* Sr$_4$RhNbO$_8$ (space group Cmmm), at a temperature of 300 K: DFT (r2SCAN) phononic part of the thermal conductivity 3.4 W/(m·K), monoisotopic lattice thermal conductivity 3.4 W/(m·K), lattice thermal conductivity of a polycrystal with 100 nm grains 2.7 W/(m·K), lattice thermal diffusivity α$_L$ 1.4 mm²/s, isochoric heat capacity per unit volume 2.41 MJ/(m³ K), heat-capacity-weighted relative anharmonic linewidth (% of phonon frequency) 3.5
* BaGaAsO (space group P6$_3$mc), at a temperature of 300 K: DFT (r2SCAN) κ$_{lat}$ (a axis) 7.5 W/(m·K), κ$_{ph}$ ∥ b 7.5 W/(m·K), c-axis lattice thermal conductivity 3.8 W/(m·K)
* Ba$_2$YFe$_3$O$_8$ (space group P4/mmm), at a temperature of 600 K: r2SCAN+U κ$_{lat}$ (a axis) 3.0 W/(m·K), κ$_{ph}$ ∥ b 3.0 W/(m·K), c-axis lattice thermal conductivity 1.6 W/(m·K)
* ZnAlCrO4 (space group Imma), at 300 K: r2SCAN+U κ$_{lat}$ (a axis) 31 W/(m·K), κ$_{ph}$ ∥ b 35 W/(m·K), c-axis lattice thermal conductivity 35 W/(m·K)